| compound | case | theory | remark | result |
|---|---|---|---|---|
| Sn on Ga's site near the interface of amorphous HfO2 on amorphous InGa3Zn2O8 | 1.2 Å into the amorphous InGa3Zn2O8 from interface 1 | HISS | one site in one model; one charge is only metastable; includes a wider rearrangement of the stack; the same calculation in HSE06 missed its lab check | +1/0 trap level above the valence band edge of amorphous InGa$_{3}$Zn$_{2}$O$_{8}$ 5.26 eV |
| interstitial O near the interface of amorphous Al2O3 on amorphous InGa3Zn2O8 | 5.8 Å into the amorphous InGa3Zn2O8 from interface 1, bonded to 1 O at charge +2, bonded to 1 Ga + 2 In + 1 Zn at charge -2 | HISS | one site in one model; a metastable level in HSE06; the defect moves or rebonds away from this site; its depth differs with its charge; the same calculation in HSE06 missed its lab check | -1/-2 trap level above the valence band edge of amorphous InGa$_{3}$Zn$_{2}$O$_{8}$ 1.56 eV |